Task: estimate the PBEsol ΔSCF on HSE06 geometries result for a Si atom (bonded to 1 H at 1.48 Å, 1 O at 1.62 Å and 2 Si at 2.30 to 2.31 Å; bonded to the added H; 2.3 Å into the Si from the interface) at a regular Si-Si bond with added H (charge 0; spin moment 1 μB; 1.8 Å into the Si from the interface) in a stack of SiO2/Si(001) (model 2) (remark: atoms' shifts narrowly missed their lab check; one small model of the interface; atoms move off their sites; the passivant doesn't stay bonded at the defect; the named bond stays whole, and another breaks; the frozen core made Si's shifts 12% too large in test molecules).
Answer: initial-state part of the Si 2p shift (relative to the same atom without the defect) -0.70 eV and final-state (screening) part of the Si 2p shift (relative to the same atom without the defect) 0.31 eV